First-principles data

1. amorphous InGaZnO4 of low density (5.53 g/cm³), O atom (neighbours Ga at 1.85 Å (which has 4 O), In at 2.08 Å (5 O), In at 2.09 Å (5 O)), defect-free, quenched sample 3: r²SCAN (remark: not checked against measurements; a learned potential made the glass) initial-state chemical shift of the O 1s binding energy from its mean in the defect-free film 0.02 eV